Relaxed structures from a DFT study of OH adsorbed on GaN(10-10), with one F on each top Ga and one H on each top N

They can include metastable forms and reference structures, such as a clean host or a free molecule. Learned potentials proposed many of the starting structures, and made any amorphous part.

A slab (F12Ga48H13N48O, net moment 1 μB), relaxed in r2SCAN+rVV10 with the first 60 atoms held:
122
Lattice="10.8451 0 0 -4.9375 9.0948 0 0 0 29" pbc="T T F"
F 1.775 0.061 5
F 4.566 1.577 5.001
F 7.358 3.093 5.001
F -0.695 4.609 5
F 2.098 6.124 5
F 4.889 7.641 5
H 8.356 1.256 5.646
H 0.303 2.772 5.646
H 3.095 4.287 5.646
H 5.887 5.803 5.646
H -2.166 7.319 5.646
H 0.626 8.835 5.646
Ga 1.409 0.735 6.594
N 8.537 0.923 6.599
Ga 4.201 2.25 6.594
N 0.484 2.439 6.599
Ga 6.993 3.766 6.594
N 3.276 3.954 6.599
Ga -1.06 5.282 6.594
N 6.068 5.47 6.599
Ga 1.732 6.798 6.594
N -1.985 6.986 6.599
Ga 4.524 8.314 6.594
N 0.807 8.502 6.599
Ga 6.811 0.772 7.478
N 3.098 0.953 7.52
Ga -1.242 2.288 7.478
N 5.89 2.469 7.52
Ga 1.55 3.803 7.478
N -2.163 3.984 7.52
Ga 4.343 5.319 7.478
N 0.629 5.5 7.52
Ga -3.711 6.835 7.478
N 3.421 7.016 7.52
Ga -0.918 8.351 7.478
N -4.632 8.532 7.52
Ga 0 0 9.345
N 7.122 0.199 9.311
Ga 2.792 1.516 9.345
N -0.931 1.714 9.311
Ga 5.585 3.031 9.345
N 1.862 3.23 9.311
Ga -2.469 4.547 9.345
N 4.654 4.746 9.312
Ga 0.324 6.063 9.345
N -3.399 6.262 9.311
Ga 3.116 7.579 9.345
N -0.607 7.777 9.311
Ga 5.423 0 10.237
Ga 8.214 1.516 10.238
Ga 0.162 3.032 10.237
Ga 2.954 4.548 10.237
Ga 5.746 6.063 10.238
Ga -2.307 7.579 10.237
N 1.7 0.198 10.264
N 4.492 1.714 10.264
N 7.284 3.23 10.265
N -0.769 4.745 10.264
N 2.023 6.261 10.264
N 4.816 7.777 10.264
Ga 1.401 0.769 12.092
N 8.517 0.951 12.063
Ga 4.187 2.28 12.095
N 0.472 2.477 12.064
Ga 6.985 3.788 12.1
N 3.269 3.997 12.081
Ga -1.075 5.299 12.097
N 6.042 5.495 12.079
Ga 1.722 6.816 12.097
N -1.999 7.019 12.068
Ga 4.503 8.334 12.094
N 0.791 8.531 12.066
Ga 7.118 6.835 12.944
Ga 6.818 0.758 12.981
N 3.098 0.958 13.019
Ga -1.228 2.269 12.976
N 5.888 2.474 13.018
Ga 1.564 3.799 12.996
N -2.159 3.981 13.023
Ga 4.358 5.297 13.049
N 0.62 5.505 13.012
N 3.426 7.007 13.022
Ga -0.908 8.344 12.985
N -4.635 8.538 13.003
N -3.167 6.31 14.708
Ga 0.011 0.003 14.835
N 7.137 0.173 14.793
N -0.915 1.693 14.787
N 1.866 3.252 14.808
Ga 0.313 6.061 14.845
Ga 3.102 7.569 14.846
N -0.58 7.776 14.807
Ga 2.797 1.572 14.851
Ga 5.588 3.045 14.852
Ga 8.381 4.53 14.877
N 4.667 4.737 14.893
N 1.724 0.201 15.722
Ga 8.252 1.462 15.71
N 4.537 1.661 15.707
Ga 0.191 2.987 15.725
N 7.324 3.148 15.7
N -0.74 4.697 15.742
N 2.012 6.218 15.72
Ga -2.245 7.638 15.747
N 4.828 7.789 15.746
Ga 0.528 9.073 15.731
Ga 2.962 4.518 15.911
Ga 5.38 6.001 16.188
H 4.581 8.228 16.645
H 1.531 0.538 16.672
H 4.314 1.988 16.654
H 7.181 3.497 16.652
H -0.895 4.995 16.709
H 1.852 6.591 16.662
O 6.852 5.461 17.076
F 3.025 3.321 17.247
F 8.555 0.78 17.317
F 0.361 2.272 17.333
F 0.849 8.391 17.33
F 4.016 5.667 17.379
F -1.975 7.109 17.428
H 7.371 6.111 17.576
